Simulation summary

compound; symmetry; system; theory; remark; result
Sc3OsC4; Immm, #71; -; TASK; "not checked against measurements; the lattice has imaginary phonons at 295 K in one or more functionals"; "ballistic conductance per area (across the (111) plane) 0.454 ×10¹⁵ S/m²; ballistic conductance per area (mean over all planes) 0.415 ×10¹⁵ S/m²"
HfAu3; Pmmn; with the a axis shorter than b; TASK; not checked against measurements; "ballistic conductance per area (across the (001) plane) 0.377 ×10¹⁵ S/m²; ballistic conductance per area (across the (100) plane) 0.506 ×10¹⁵ S/m²; ballistic conductance per area (across the (010) plane) 0.699 ×10¹⁵ S/m²; ballistic conductance per area (across the (110) plane) 0.565 ×10¹⁵ S/m²; ballistic conductance per area (across the (101) plane) 0.474 ×10¹⁵ S/m²; ballistic conductance per area (across the (011) plane) 0.550 ×10¹⁵ S/m²"
LuCu2; Imma, #74; -; DFT (r2SCAN); not checked against measurements; "ballistic conductance per area (across the (111) plane) 0.716 ×10¹⁵ S/m²; ballistic conductance per area (mean over all planes) 0.644 ×10¹⁵ S/m²"
monoclinic cobalt monogermanide; -; -; RPBE; not checked against measurements; "ballistic conductance per area (across the (111) plane) 0.770 ×10¹⁵ S/m²; ballistic conductance per area (mean over all planes) 0.605 ×10¹⁵ S/m²"
ReCoB; Pnma; -; DFT (PBEsol); "not checked against measurements; the lattice has imaginary phonons at 295 K in one or more functionals"; "ballistic conductance per area (across the (001) plane) 0.456 ×10¹⁵ S/m²; ballistic conductance per area (across the (100) plane) 0.387 ×10¹⁵ S/m²; ballistic conductance per area (across the (010) plane) 0.728 ×10¹⁵ S/m²; ballistic conductance per area (across the (110) plane) 0.657 ×10¹⁵ S/m²; ballistic conductance per area (across the (101) plane) 0.419 ×10¹⁵ S/m²; ballistic conductance per area (across the (011) plane) 0.678 ×10¹⁵ S/m²"
Mg3Pt; P63cm, #185; r2SCAN-relaxed structure; hybrid DFT (HSE06); -; "ballistic conductance per area (across the (0001) plane) 0.540 ×10¹⁵ S/m²; ballistic conductance per area (across the (10-10) plane) 0.516 ×10¹⁵ S/m²; ballistic conductance per area (across the (11-20) plane) 0.528 ×10¹⁵ S/m²; ballistic conductance per area (across the (10-11) plane) 0.556 ×10¹⁵ S/m²"